Simulation summary

DFT (PBEsol) gives TaW4Nb (P-3m1) (remark: without LO-TO splitting) a top zone-centre optical mode of 263 cm⁻¹. PET-OMAD-S (machine-learned potential) predicts that Hg4Cu4As3P (I4mm) has an E_form of 0.12 eV per atom.